DD-RSH-CAM run on B3 aluminum arsenide, substitutional Be on the Al site (Be_{Al}) finished: r_min(Be–As), charge state q = -1 = 2.31 Å, distance of the Be atom from the lattice site, charge -1 = 0.04 Å
r2SCAN run on zinc-blende GaAs in F-43m, Be on Ga's site finished: r_min(Be–As), charge state q = -1 = 2.29 Å, distance of the Be atom from the lattice site, charge -1 = 0.05 Å